Simulation summary

hybrid DFT (HSE06) gives an oxygen self-interstitial in orthorhombic SrSnO₃ [Pnma, no. 62] (remark: further charges may be stable) a (+/0) defect level above the top of the valence band of 0.79 eV, a donor ionization energy (+/0) of 2.75 eV, a (0/2-) defect level above the top of the valence band of 3.18 eV and a (0/2-) defect level below the bottom of the conduction band of 0.35 eV. hybrid DFT (HSE06) predicts that chromium on the gallium site in CuPt-ordered In₀.₅Ga₀.₅P has an acceptor ionization energy (0/-) of 0.67 eV and a (0/-) defect level below the bottom of the conduction band of 0.82 eV. hybrid DFT (HSE06) predicts that lithium on the strontium site in SrCaZnP₂ [Cmc2₁, no. 36] has an acceptor ionization energy (0/-) of 0.02 eV and a (0/-) defect level below the bottom of the conduction band of 0.98 eV. DFT (r2SCAN) predicts that the (10-11) surface of Al2S3 [R-3c] (ending in S over Al, S and Al, from the bulk band edges) has an ionisation energy of 7.2 eV. DFT (r2SCAN) predicts that a (001) slab of LaYNiPd [Amm2, no. 38] (La-terminated, with Pd beneath) has a workfunction of 2.6 eV. hybrid DFT (HSE06) gives the (001) surface of C2H3ClCuN [Pnma] (ending in 2 H over C, from the bulk band edges) an electron affinity (EA) of 1.1 eV. hybrid DFT (HSE06) gives a (01-12) slab of BaZn(CO₃)₂ [R-3, no. 148] (O-terminated, with C, O, O and BaZn beneath, from the bulk band edges) an electron affinity (EA) of 2.5 eV. r²SCAN with HSE06 band edges gives interstitial Zr in Sr2Zr3O8 [C2/m] an E_ZPL (hole capture, initial charge +3) of 3.94 eV, a relaxation energy for hole capture in charge state +3 of 1.16 eV, an E_em (radiative h⁺ capture, initial charge +3) of 2.78 eV and a 300 K emission peak width (FWHM) for capture of a VBM hole by the +3 charge state of 0.68 eV.